formula  space group  functional  remark  enthalpy of mixing ΔH_mix from the I4/mcm end members SrZrO3 and CaZrO3 [meV atom⁻¹]
ordered Sr0.5Ca0.5ZrO3  I-42m  TPSS  doubtful: it includes the strain energy of another functional's geometry  -0.611